First-principles data

| compound | space group | system | theory | result |
|---|---|---|---|---|
| TaScC2 | I4_1/amd | (100) face, slab: large | r²SCAN | E_ads(H) from r2SCAN -0.53 eV; E_ads(Cl) from r2SCAN -1.13 eV; E_ads(H) − E_ads(Cl) (r2SCAN) 0.60 eV |
| HfNiSi | Pnma | (210) surface, slab: large | r²SCAN | E_ads(H) from r2SCAN -0.97 eV |
| OsCl3 | P6_3/mcm | (10-10) face, slab: large | r²SCAN | E_ads(H) from r2SCAN 0.66 eV; ΔE_ads(CO) at the r²SCAN level -0.80 eV; E_ads(H) − E_ads(CO) (r²SCAN) 1.46 eV |
| fcc Fe | - | (111) face | r²SCAN | E_ads(H) from r2SCAN -0.79 eV; ΔE_ads(CO) at the r²SCAN level -1.84 eV; E_ads(H) − E_ads(CO) (r²SCAN) 1.05 eV |
| polydymite (Ni3S4) | - | (100) face, slab: large | r²SCAN | E_ads(H) from r2SCAN -0.22 eV |
| Ag13Cu10Te3I21 | Pmm2 | (100) surface, slab: large | r²SCAN | E_ads(H) from r2SCAN -0.05 eV; ΔE_ads(CO) at the r²SCAN level -0.75 eV; E_ads(H) − E_ads(CO) (r²SCAN) 0.70 eV |
| CrZrNb10Te16 | Pm | (10-1) surface, slab: large | r²SCAN | E_ads(H) from r2SCAN -0.68 eV |
| HfAlSi | Cmcm | (021) surface, slab: large | r²SCAN | E_ads(H) from r2SCAN -0.95 eV |
| MnCo2N3 | Imm2 | (010) face | r²SCAN | E_ads(H) from r2SCAN -0.77 eV; ΔE_ads(OH) at the r²SCAN level -0.17 eV; E_ads(H) − E_ads(OH) (r²SCAN) -0.60 eV |
| SnIrMg | Fddd | (011) face, slab: large | r²SCAN | E_ads(H) from r2SCAN -0.80 eV; E_ads(S) from r2SCAN -1.38 eV; E_ads(H) − E_ads(S) (r2SCAN) 0.58 eV |
| Zr5C4O | R-3m | (0001) face | r²SCAN | E_ads(H) from r2SCAN -1.36 eV |
| InAu7Ni | Cm | (001) face, slab: large | r²SCAN | E_ads(H) from r2SCAN 0.15 eV; E_ads(O) from r2SCAN 1.64 eV; E_ads(H) − E_ads(O) (r2SCAN) -1.48 eV |
| Bi3Pd | Im-3 | (100) face, slab: large | r²SCAN | E_ads(H) from r2SCAN 0.21 eV; ΔE_ads(CO) at the r²SCAN level -0.67 eV; E_ads(H) − E_ads(CO) (r²SCAN) 0.89 eV |
| Au8PdRh6Ru9 | P31m | (0001) face | r²SCAN | E_ads(H) from r2SCAN 0.39 eV; ΔE_ads(OOH) at the r²SCAN level 4.64 eV; E_ads(H) − E_ads(OOH) (r²SCAN) -4.25 eV |
| Ba8Bi2O11 | P21/c | (100) surface | r²SCAN | E_ads(H) from r2SCAN 0.34 eV |
| Pt3W | P-6m2 | (0001) face, slab: large | r²SCAN | E_ads(H) from r2SCAN -0.55 eV; ΔE_ads(OH) at the r²SCAN level 0.49 eV; E_ads(H) − E_ads(OH) (r²SCAN) -1.04 eV |
| Al6Zn8Pd16NbLi | Fm-3m | (110) face, slab: large | r²SCAN | E_ads(H) from r2SCAN -0.44 eV; E_ads(N) from r2SCAN -1.22 eV; E_ads(H) − E_ads(N) (r2SCAN) 0.78 eV |
| MoZr2BN2 | Cmcm | (010) face, slab: large | r²SCAN | E_ads(H) from r2SCAN -0.69 eV |
| Hg3AgPd4 | P4/mmm | (100) face, slab: large | r²SCAN | E_ads(H) from r2SCAN -0.13 eV; E_ads(S) from r2SCAN -0.98 eV; E_ads(H) − E_ads(S) (r2SCAN) 0.85 eV |
| Ga3Fe4Ag5Se12 | C2 | (100) face | r²SCAN | E_ads(H) from r2SCAN -0.47 eV; ΔE_ads(CO) at the r²SCAN level -0.48 eV; E_ads(H) − E_ads(CO) (r²SCAN) 0.01 eV |
| NiIrSi4 | I41/amd | (112) surface | r²SCAN | E_ads(H) from r2SCAN -0.23 eV; ΔE_ads(CO) at the r²SCAN level -0.56 eV; E_ads(H) − E_ads(CO) (r²SCAN) 0.33 eV |
| Al8NiHf3 | C2/m | slab: large | r²SCAN | E_ads(H) from r2SCAN -0.72 eV; E_ads(N) from r2SCAN -2.01 eV; E_ads(H) − E_ads(N) (r2SCAN) 1.28 eV |
| Ti4Ge2C3 | P-3m1 | (0001) face, slab: large | r²SCAN | E_ads(H) from r2SCAN -0.22 eV |
| Ag2Pt3Ni2 | I4/mmm | (001) face, slab: large | r²SCAN | E_ads(H) from r2SCAN 0.15 eV; ΔE_ads(CO) at the r²SCAN level -0.46 eV; E_ads(H) − E_ads(CO) (r²SCAN) 0.61 eV |